First-principles data

Task: estimate the optB88-vdW//r2SCAN+rVV10 result for the reaction RuO4 → RuO3* + O* at a full inhibitor layer of hexafluoroacetylacetone (enol) (bound by Hhfac → C5HO2F6* + ½ H2; 2.5 per nm²) on Ru (0001), bare (in-plane cell area 1.57 nm²) (remark: not checked against measurements; other bonds change too).
Answer: ΔE, separated reactants → adsorbed products -3.76 eV